DFT results

According to SCAN, WTiC$_{2}$ (P$\bar{4}$m2) has a heat of formation of 0.02 eV atom⁻¹.

According to r2SCAN, Ti$_{2}$VCN$_{2}$ (I4mm) has a lattice constant a of 2.978 Å, a cell parameter along the c axis of 12.69 Å, a density of 5.509 g cm⁻³ and an average nearest-neighbor distance ⟨d$_{NN}$⟩ of 2.072 Å.

At the HSE06@PBE level, CaMg$_{2}$As$_{2}$ (P$\bar{3}$m1) (in the CaMg$_{2}$Sb$_{2}$ lattice) shows a calculated lowest direct band-gap energy E$_{dir}$ of 1.411 eV.

At the GLLB-SC level, InP (pressurized to 6 GPa) shows a hole effective mass (harmonic mean over directions) of 0.212 mₑ. In experiments on InP (sphalerite, F-43m) at ambient pressure, the hole mass is 0.4 m_e.